Simulation summary

Calculations on Ca3Ga2O5Cl2 (I4/mmm, #139) with DFT-LDA yield a mean electron effective mass of 0.55 m_e.
Calculations on Li5AsCl2 (R-3m) (at 6 GPa) with r2SCAN meta-GGA yield a calculated smallest direct gap of 0.848 eV.
Calculations on Ba2TiRuO6 (P4/mmm) (-0.5% biaxial strain in the (001) plane) with DFT (PBEsol) yield a density of states within about 0.2 eV of the Fermi level of 0.365 states/eV per atom, a spin polarisation near the Fermi level of 16.99 %, an energy relative to the unstrained cell of 0.913 meV/atom and a mean in-plane stress, positive in tension of -1.925 GPa.
With Tersoff (force field), we obtain for B3 ZnO (+1% (111) biaxial strain) a lowest optical phonon at the zone centre (negative if imaginary) of 651.5 cm⁻¹.
Calculations on NiAs-type TiSe (P63/mmc) with r2SCAN meta-GGA (remark: without LO-TO splitting) yield a highest zone-center phonon frequency of 264 cm-1.
Calculations on a 2D form of NiClI (in-plane ε_xx = ε_yy = +1%) with DFT (PBEsol) yield a net magnetic moment of 0.67 μB/atom.
With PET-OMat-S+D3(BJ) (machine-learned potential), we obtain for InGa5As3Sb3 (P3m1, #156) a shear modulus (Hill average) of 29.81 GPa, a Young's modulus (Hill average) of 75.69 GPa, an elastic constant C11 of 96.33 GPa, an elastic constant C12 of 39.86 GPa, an elastic constant C13 of 24.73 GPa and an elastic constant C33 of 122.3 GPa.
With DFT (PBE), we obtain for YVB3C (Pbam) a volume of 9.6 Å³/atom.